First-principles data

With BLYP, we obtain for CaMg7O2F12 (Pm) (remark: doubtful: it includes the strain energy of another functional's geometry) an energy of mixing ΔE_mix (reference states: Mg4OF6 and Ca4OF6, both in space group P42/nmc) of 6.799 meV atom⁻¹.